Calculations on Fe3CoB4 [Pm] with r2SCAN yield an E$_{f}$ of -0.24 eV/atom.
With r2SCAN, we obtain for Co3InN [Pm-3m] an atomic volume of 11.2 Å³/atom.